Computed values

Task: estimate the DFT (r2SCAN) result for S impurity at the hcp Ru (10-12)[1-210] symmetric tilt GB (substituting for Ru, 5.84 solute atoms per nm²).
Answer: nearest-neighbour S–Ru spacing (minimum) 2.40 Å, min. S-S interatomic distance, d_min 2.70 Å, Bader charge qB of the S impurity -0.55 e and solute-induced expansion normal to the boundary (relative to the clean boundary) -0.25 Å